DFT results

Within binary-encounter-Bethe (BEB) theory on Hartree-Fock orbitals with an ωB97M-V threshold, gaseous InH3 (name: indium trihydride) (remark: not checked against measurements) is found to have an ionization rate constant K_iz for Maxwellian electrons at T_e = 2 eV of 2e-16 m³/s, an ionization rate constant K_iz for Maxwellian electrons at T_e = 3 eV of 1.6e-15 m³/s, an ionization rate constant K_iz for Maxwellian electrons at T_e = 5 eV of 9.5e-15 m³/s and an ionization rate constant K_iz for Maxwellian electrons at T_e = 10 eV of 4.4e-14 m³/s.
gaseous CH2Br (name: bromomethyl radical) was studied in binary-encounter-Bethe (BEB) theory on Hartree-Fock orbitals with an ωB97M-V threshold (remark: not checked against measurements), where its ionization rate constant K_iz for Maxwellian electrons at T_e = 2 eV equals 2.6e-16 m³/s, its ionization rate constant K_iz for Maxwellian electrons at T_e = 3 eV equals 1.8e-15 m³/s, its ionization rate constant K_iz for Maxwellian electrons at T_e = 5 eV equals 1.1e-14 m³/s and its ionization rate constant K_iz for Maxwellian electrons at T_e = 10 eV equals 5.2e-14 m³/s.
gaseous SOCl2 (name: thionyl chloride) was studied in binary-encounter-Bethe (BEB) theory on Hartree-Fock orbitals with an ωB97M-V threshold (remark: not checked against measurements), where its ionization rate constant K_iz for Maxwellian electrons at T_e = 2 eV equals 1.1e-16 m³/s, its ionization rate constant K_iz for Maxwellian electrons at T_e = 3 eV equals 1.2e-15 m³/s, its ionization rate constant K_iz for Maxwellian electrons at T_e = 5 eV equals 9.7e-15 m³/s and its ionization rate constant K_iz for Maxwellian electrons at T_e = 10 eV equals 5.9e-14 m³/s.
Within binary-encounter-Bethe (BEB) theory on Hartree-Fock orbitals with an ωB97M-V threshold, gaseous ICl2 (name: iodine dichloride) (remark: not checked against measurements; its ionization threshold is unsure) is found to have an ionization rate constant K_iz for Maxwellian electrons at T_e = 2 eV of 2.3e-16 m³/s, an ionization rate constant K_iz for Maxwellian electrons at T_e = 3 eV of 2.2e-15 m³/s, an ionization rate constant K_iz for Maxwellian electrons at T_e = 5 eV of 1.5e-14 m³/s and an ionization rate constant K_iz for Maxwellian electrons at T_e = 10 eV of 8e-14 m³/s.
gaseous Ir(acac)3 (name: tris(acetylacetonato)iridium) was studied in binary-encounter-Bethe (BEB) theory on Hartree-Fock orbitals with an ωB97M-V threshold (remark: not checked against measurements; Hartree-Fock's electronic state may differ from DFT's), where its ionization rate constant K_iz for Maxwellian electrons at T_e = 2 eV equals 2.1e-15 m³/s, its ionization rate constant K_iz for Maxwellian electrons at T_e = 3 eV equals 1.2e-14 m³/s, its ionization rate constant K_iz for Maxwellian electrons at T_e = 5 eV equals 6.3e-14 m³/s and its ionization rate constant K_iz for Maxwellian electrons at T_e = 10 eV equals 3.2e-13 m³/s.
Within binary-encounter-Bethe (BEB) theory on Hartree-Fock orbitals with an ωB97M-V threshold, gaseous SiMe2Et (name: ethyldimethylsilicon) (remark: not checked against measurements) is found to have an ionization rate constant K_iz for Maxwellian electrons at T_e = 2 eV of 7.7e-16 m³/s, an ionization rate constant K_iz for Maxwellian electrons at T_e = 3 eV of 4.3e-15 m³/s, an ionization rate constant K_iz for Maxwellian electrons at T_e = 5 eV of 2.3e-14 m³/s and an ionization rate constant K_iz for Maxwellian electrons at T_e = 10 eV of 1.1e-13 m³/s.
Within binary-encounter-Bethe (BEB) theory on Hartree-Fock orbitals with an ωB97M-V threshold, gaseous Co(MeCp)2 (name: bis(methylcyclopentadienyl)cobalt) (remark: not checked against measurements; its ionization threshold is unsure; Hartree-Fock's electronic state may differ from DFT's) is found to have an ionization rate constant K_iz for Maxwellian electrons at T_e = 2 eV of 1.8e-15 m³/s, an ionization rate constant K_iz for Maxwellian electrons at T_e = 3 eV of 9e-15 m³/s, an ionization rate constant K_iz for Maxwellian electrons at T_e = 5 eV of 4.4e-14 m³/s and an ionization rate constant K_iz for Maxwellian electrons at T_e = 10 eV of 2e-13 m³/s.
gaseous TaF5(CO) (name: carbonylpentafluorotantalum) was studied in binary-encounter-Bethe (BEB) theory on Hartree-Fock orbitals with an ωB97M-V threshold (remark: not checked against measurements; its ionization threshold is unsure; Hartree-Fock's electronic state may differ from DFT's), where its ionization rate constant K_iz for Maxwellian electrons at T_e = 2 eV equals 1.3e-17 m³/s, its ionization rate constant K_iz for Maxwellian electrons at T_e = 3 eV equals 2.6e-16 m³/s, its ionization rate constant K_iz for Maxwellian electrons at T_e = 5 eV equals 3.7e-15 m³/s and its ionization rate constant K_iz for Maxwellian electrons at T_e = 10 eV equals 3.5e-14 m³/s.
Within binary-encounter-Bethe (BEB) theory on Hartree-Fock orbitals with an ωB97M-V threshold, gaseous GeF4(NHMe2) (name: (dimethylamine)tetrafluorogermanium) (remark: not checked against measurements) is found to have an ionization rate constant K_iz for Maxwellian electrons at T_e = 2 eV of 4.5e-17 m³/s, an ionization rate constant K_iz for Maxwellian electrons at T_e = 3 eV of 6.5e-16 m³/s, an ionization rate constant K_iz for Maxwellian electrons at T_e = 5 eV of 7.1e-15 m³/s and an ionization rate constant K_iz for Maxwellian electrons at T_e = 10 eV of 5.6e-14 m³/s.
gaseous HfCl4(thf) (name: tetrachloro(tetrahydrofuran)hafnium) was studied in binary-encounter-Bethe (BEB) theory on Hartree-Fock orbitals with an ωB97M-V threshold (remark: not checked against measurements; Hartree-Fock's electronic state may differ from DFT's), where its ionization rate constant K_iz for Maxwellian electrons at T_e = 2 eV equals 3.6e-16 m³/s, its ionization rate constant K_iz for Maxwellian electrons at T_e = 3 eV equals 3.8e-15 m³/s, its ionization rate constant K_iz for Maxwellian electrons at T_e = 5 eV equals 2.9e-14 m³/s and its ionization rate constant K_iz for Maxwellian electrons at T_e = 10 eV equals 1.7e-13 m³/s.
gaseous WF5(OH) (name: pentafluoro(hydroxo)tungsten) was studied in binary-encounter-Bethe (BEB) theory on Hartree-Fock orbitals with an ωB97M-V threshold (remark: not checked against measurements; Hartree-Fock's electronic state may differ from DFT's), where its ionization rate constant K_iz for Maxwellian electrons at T_e = 2 eV equals 1.2e-17 m³/s, its ionization rate constant K_iz for Maxwellian electrons at T_e = 3 eV equals 2.3e-16 m³/s, its ionization rate constant K_iz for Maxwellian electrons at T_e = 5 eV equals 3.3e-15 m³/s and its ionization rate constant K_iz for Maxwellian electrons at T_e = 10 eV equals 3.2e-14 m³/s.
Within binary-encounter-Bethe (BEB) theory on Hartree-Fock orbitals with an ωB97M-V threshold, gaseous ZnCp2 (name: bis(cyclopentadienyl)zinc) (remark: not checked against measurements) is found to have an ionization rate constant K_iz for Maxwellian electrons at T_e = 2 eV of 1.4e-15 m³/s, an ionization rate constant K_iz for Maxwellian electrons at T_e = 3 eV of 7.9e-15 m³/s, an ionization rate constant K_iz for Maxwellian electrons at T_e = 5 eV of 4e-14 m³/s and an ionization rate constant K_iz for Maxwellian electrons at T_e = 10 eV of 1.8e-13 m³/s.
Within binary-encounter-Bethe (BEB) theory on Hartree-Fock orbitals with an ωB97M-V threshold, gaseous RuI2 (name: ruthenium diiodide) (remark: not checked against measurements; its ionization threshold is unsure; Hartree-Fock's electronic state may differ from DFT's) is found to have an ionization rate constant K_iz for Maxwellian electrons at T_e = 2 eV of 7.7e-16 m³/s, an ionization rate constant K_iz for Maxwellian electrons at T_e = 3 eV of 5.6e-15 m³/s, an ionization rate constant K_iz for Maxwellian electrons at T_e = 5 eV of 3.1e-14 m³/s and an ionization rate constant K_iz for Maxwellian electrons at T_e = 10 eV of 1.3e-13 m³/s.
Within binary-encounter-Bethe (BEB) theory on Hartree-Fock orbitals with an ωB97M-V threshold, gaseous AsHF (name: fluorohydridoarsenic) (remark: not checked against measurements) is found to have an ionization rate constant K_iz for Maxwellian electrons at T_e = 2 eV of 1.7e-16 m³/s, an ionization rate constant K_iz for Maxwellian electrons at T_e = 3 eV of 1.2e-15 m³/s, an ionization rate constant K_iz for Maxwellian electrons at T_e = 5 eV of 7.1e-15 m³/s and an ionization rate constant K_iz for Maxwellian electrons at T_e = 10 eV of 3.5e-14 m³/s.
gaseous Zr(OH)4 (name: tetrahydroxozirconium) was studied in binary-encounter-Bethe (BEB) theory on Hartree-Fock orbitals with an ωB97M-V threshold (remark: not checked against measurements; Hartree-Fock's electronic state may differ from DFT's), where its ionization rate constant K_iz for Maxwellian electrons at T_e = 2 eV equals 1.6e-16 m³/s, its ionization rate constant K_iz for Maxwellian electrons at T_e = 3 eV equals 1.6e-15 m³/s, its ionization rate constant K_iz for Maxwellian electrons at T_e = 5 eV equals 1.2e-14 m³/s and its ionization rate constant K_iz for Maxwellian electrons at T_e = 10 eV equals 6.7e-14 m³/s.
Within binary-encounter-Bethe (BEB) theory on Hartree-Fock orbitals with an ωB97M-V threshold, gaseous RuOBr3 (name: tribromooxoruthenium) (remark: not checked against measurements; Hartree-Fock's electronic state may differ from DFT's) is found to have an ionization rate constant K_iz for Maxwellian electrons at T_e = 2 eV of 4e-16 m³/s, an ionization rate constant K_iz for Maxwellian electrons at T_e = 3 eV of 3.5e-15 m³/s, an ionization rate constant K_iz for Maxwellian electrons at T_e = 5 eV of 2.3e-14 m³/s and an ionization rate constant K_iz for Maxwellian electrons at T_e = 10 eV of 1.2e-13 m³/s.